Simulation summary

We ran HSE06 on Cs2CaMn2Te4 (C2/m) (+0.8% biaxial strain in the (010) plane) and found that its net spin moment is 0.00 μB per atom. When LaPdCuLi intermetallic (R3m, rhombohedral) is calculated with HISS+SOC, the density of states within about 0.2 eV of the Fermi energy is 0.381 states/eV per atom and the Fermi velocity averaged over the Fermi surface is 5.563 10⁵ m/s. When Cd4Mg3S2Se5 (R3m, rhombohedral) (ε_biax = +2.4% in the (11-20) plane) is calculated with HSE06, the calculated band-gap energy is 0.72 eV. We ran HSE06 on RuIr4Ni5 intermetallic (P3m1, trigonal) and found that its calculated band-gap energy is 0.00 eV. When lead zirconium titanium oxide (Pb3ZrTi2O9) (P4/mmm, tetragonal) (pressurized to 3 GPa) is calculated with PBEsol, the electron band mass is 0.70 mₑ. When Y3GaSe4S2 (P1, triclinic) is calculated with HSE06, the calculated band-gap energy is 2.54 eV. When Na4K2I5Cl (C2/m, monoclinic) (+3.6% [010]/[001] shear strain) is calculated with WC (remark: doubtful: the differences between the cells may be largely numerical noise or rounding), the calculated minimum direct band gap is 3.563 eV. We ran HSE06+D3 on SiHBr3 (P63, hexagonal) (pressurized to 2 GPa) and found that its calculated band-gap energy is 5.77 eV. We ran HLE17 on AlCo3 (Pm-3m) (+3% biaxial strain in the (001) plane, other dimensions held) and found that its density of states within about 0.2 eV of the Fermi energy is 0.547 states/eV per atom, its Fermi velocity averaged over the Fermi surface is 3.282 10⁵ m/s, its spin polarisation of the electronic states near the Fermi level is -33.34 % and its largest on-site spin moment is 1.534 μ_B. When FeCo3Ni3 intermetallic (P63/m, hexagonal) is calculated with mTASK, the net spin moment is 1.49 μB per atom. When Ba3CaLa2N4 (Pm) (at 6 GPa) is calculated with BEEF-vdW, the density of states within about 0.2 eV of the Fermi energy is 0.314 states/eV per atom. We ran PBEsol on KInBr3 (R-3) and found that its elastic constant C13 is 13.17 GPa, its elastic constant C33 is 18.28 GPa, its elastic constant C44 is 6.44 GPa, its Poisson's ratio νH in the Hill approximation is 0.363, its longitudinal sound velocity vl (polycrystalline) is 2.517 km/s and its transverse sound velocity vt of the polycrystalline aggregate is 1.167 km/s. When Nb2SiSe2 (R-3m, rhombohedral) is calculated with r2SCAN+D3(BJ), the density of states within about 0.2 eV of the Fermi energy is 0.412 states/eV per atom. We ran r²SCAN on Ga4NAs3 (Cm, monoclinic) (pressurized to 5 GPa) and found that its density of states within about 0.2 eV of the Fermi energy is 0.025 states/eV per atom. When silver aluminum titanium sulfide (AgAlTiS4) (C2, monoclinic) is calculated with r²SCAN, the ΔEf is -1.05 eV/atom. We ran PBEsol on Hf4Ag3Au5 intermetallic (I4mm, tetragonal) (at the lattice parameters of Ti4Ag3Au5) and found that its density of states within about 0.4 eV of the Fermi energy is 0.385 states/eV per atom.